formula  space group  theory  theoretical band-gap energy [eV]
monoclinic Ag3AsSe3  C2/c  HSE06  2.01